1. gaseous RuS3⁻, doublet, anion of: ruthenium trisulfide: ωB97X-D3(BJ) minimum center–ligand bond length r(Ru–S) 2.057 Å, maximum centre-to-ligand Ru–S distance 2.079 Å, smallest ∠(S–Ru–S) 116 deg, max. bond angle S-Ru-S 122 deg